Simulation summary

When Cd2Sn2Se3Te [No. 12] (P = 1 GPa) is calculated with r2SCAN, the lattice parameter a is 13.82 Å, the lattice parameter b is 4.223 Å, the cell parameter along the c axis is 7.230 Å, the density is 6.618 g/cm³, the average nearest-neighbor distance is 2.866 Å and the shortest center-to-vertex distance in the Te coordination polyhedron is 3.014 Å.